Calculated properties

Calculations on WIrCu4 (F-43m) with WC yield a mean density of states in a window of roughly ±0.2 eV centred on E_F of 0.603 states/eV per atom.
With PET-OMat-S (machine-learned potential), we obtain for MnPd5 (Amm2) a bulk elastic modulus of 137 GPa.
With DFT (PBEsol), we obtain for Pd2MnGa (Fm-3m) (in the Co2MnGa lattice) a mean distance to the closest neighbouring atom of 2.449 angstrom and an avg. NN distance at the Pd site (8 neighbors) of 2.449 angstrom.
Calculations on Pt3NiTe8 (R-3m) (in the Pt3NiSe8 lattice) with r²SCAN+D3(BJ) yield a mean distance to the closest neighbouring atom of 2.568 angstrom and an avg. NN distance at the Te site (3 neighbors) of 2.599 angstrom.
With DFT (r2SCAN), we obtain for TiNb2 (Cmcm) (under biaxial strain of +1% in the (100) plane) a volume of 17.8 Å^3/atom.
With HLE17, we obtain for V4AgAuS8 (Cm) (at p = 4.5 GPa) a calculated electronic band gap of 0.00 eV.
With DFT (PBEsol), we obtain for HfZrMo6N8 (Fmmm) a volume of 10.4 Å^3/atom.
Calculations on CsVCl6 (R-3m) with MS-B86bl yield an enthalpy of formation of -1.22 eV per atom.
Calculations on Zr3NiO (Cmcm) (-0.5% uniaxial strain along [100]) with DFT (r2SCAN) yield a mean density of states in a window of roughly ±0.2 eV centred on E_F of 0.661 states/eV per atom, a strain energy of 0.309 meV atom⁻¹ and a tension-positive uniaxial stress of -1.142 GPa.
With DFT (r2SCAN), we obtain for TiCo5 (F-43m) (remark: doubtful) a volume of 11.8 Å^3/atom.
With mBEEF, we obtain for Fe13Ge3 (Pm-3m) (+1.5% uniaxial strain along [110]) a calculated electronic band gap of 0.00 eV.
Measurements on unstrained Fe2O3 (γ) find a saturation moment per atom of 0.46 μB (0 K). With DFT (r2SCAN), we obtain for CaIrO3-type ferric oxide (+2.4% equibiaxial strain in (010), other strain components zero) a magnetization M of 2.00 Bohr magnetons per atom.
With MS-B86bl, we obtain for CoNi2Hg (P4/mmm) (on the lattice of CoNi2Zn) a mean density of states in a window of roughly ±0.2 eV centred on E_F of 0.701 states/eV per atom, an average Fermi velocity of 3.639 10⁵ m/s, a spin polarisation in the vicinity of the Fermi level of -57.47 % and a largest single-site spin moment (m_max) of 1.835 μ_B.
With DFT (PBEsol), we obtain for Ba2AlGaSn2H2 (P3m1) (+2.25% [0001] uniaxial strain, lateral dimensions fixed) a directional harmonic mean hole mass ⟨1/m_h*⟩⁻¹ of 0.170 m₀, a strain energy of 1.488 meV atom⁻¹ and a tension-positive uniaxial stress of 1.062 GPa.
Calculations on a sheet of MgCl2 with GLLB-SC yield a calculated electronic band gap of 10.50 eV.
With SevenNet-0 (machine-learned potential), we obtain for Na5BiO5 (C2/m) a polycrystalline shear modulus in the Voigt-Reuss-Hill approximation of 35.69 GPa, an E_VRH of 88.76 GPa, a Poisson's ratio (Voigt–Reuss–Hill average) of 0.243, a longitudinal sound speed in the polycrystalline material of 4.992 km/s, a v_t (polycrystal) of 2.907 km/s and a θ_D from the mean sound velocity of 394.3 K.